Boltzmann equation in r²SCAN+rVV10 run on GaAlSb2 [No. 122] finished: coherence fraction κC/(κP + κC) at 300 K from r2SCAN BTE calculations = 0.38 %, r2SCAN Boltzmann-transport lattice thermal conductivity anisotropy (highest/lowest direction) at 300 K = 1.06, lowest directional κL at 300 K (r2SCAN, phonon BTE) = 40.04 W/mK, mean relative phonon linewidth at 300 K (BTE, r2SCAN) = 0.43 %, mean phonon thermal conductivity κph at 300 K calculated using r2SCAN with van der Waals corrections = 41.7 W/mK
r²SCAN+rVV10 run on KTaSe3(11-20) surface [No. 194] finished: surface energy per unit area = 0.27 J/m2
r2SCAN run on AgCuHgSiTe4 [No. 82] finished: V/N = 29.7 Å³/atom
r2SCAN run on GaBP2 [No. 115] finished: V/N = 15.7 Å³/atom